Formula	Symmetry	Theory	Ni–O nearest-neighbor distance [Å]	In–O nearest-neighbor distance [Å]	Pb–O nearest-neighbor distance [Å]
In$_2$NiPbO$_6$	R3, #146	r2SCAN+U	2.08	2.12	2.14